cubic diamond (C), As_{C}–V_{C} complex, in the most stable geometry along its diffusion pathway; HSE06 hybrid DFT (remark: depends on the cell's size; a rival form or path lies close; the same calculation in r2SCAN missed its lab check); min eig(Pij), elastic dipole tensor, q = -1, EF − E_VBM = 0 (positive for expansion): -20.2 eV; elastic dipole P_mid (intermediate eigenvalue, positive for outward expansion of the crystal), charge -1, EF = VBM: 31.7 eV; P1 in the -1 charge state for EF = Ev (elastic dipole principal values ordered P1 ≥ P2 ≥ P3, positive for dilatation of the crystal): 31.7 eV
bare (0001) face of ruthenium, (cyclopentadienyl)trimethoxohafnium adsorbed on a full inhibitor layer of (dimethylamino)trimethylsilane (bound by SiMe3(NMe2) → SiC5H14N* + ½ H2; 1.9 per nm²), less one molecule per cell,, 1.57 nm² slab cell, gas phase at 10 Pa; transition-state theory on r²SCAN+rVV10 (remark: not checked against measurements; with estimated vibrations); common logarithm of the fraction of sites occupied by the intact molecule at equilibrium at 250 °C, disregarding reactions: 0.0
NH2/NH-terminated amorphous Si3N4 (4.3 NH2/nm², 4.3 NH/nm²), reaction N-H* + Ru(PhEt)(Et-chd) → N-Ru(Et-chd)(PhEt·H)* (Ru(PhEt)(Et-chd) = (1-ethyl-1,4-cyclohexadiene)(ethylbenzene)ruthenium) at a full inhibitor layer of butanal (bound by butanal → C4H8O*; 0.9 per nm²), in-plane cell area 1.16 nm²; r²SCAN+rVV10 (remark: an unconfirmed saddle; one patch of a glass that a learned potential made; the slab has a lower form); q_Bader of the reacting N atom at the transition state: -1.60 e; q_Bader of the reacting H atom at the transition state: 0.28 e; q_Bader of the reacting Ru atom at the transition state: 0.76 e; q_Bader of the reacting C atom at the transition state: -0.13 e
O4SiZr [I41/amd], P_{Si} defect, ground-state structure at each charge state q; HSE06 hybrid DFT (remark: not checked against measurements); E_f(strained) − E_f(unstrained) for q = -1 at EF = E_VBM, hydrostatic ΔV/V0 = -1.5%: 105 meV; E_f(strained) − E_f(unstrained) for q = -1 at EF = E_VBM, hydrostatic ΔV/V0 = +1.5%: -117 meV; change in defect formation energy at -2% biaxial strain in the (001) plane for charge state -1, with the Fermi level at the VBM: 31 meV; change in defect formation energy at +2% biaxial strain in the (001) plane for charge state -1, with the Fermi level at the VBM: -76 meV; formation energy at -1% strain under [100] uniaxial stress relative to the unstrained crystal, charge state -1, energetically most favourable orientation, Fermi level at the valence band maximum: 3 meV; formation energy at +1% strain under [100] uniaxial stress relative to the unstrained crystal, charge state -1, energetically most favourable orientation, Fermi level at the valence band maximum: -14 meV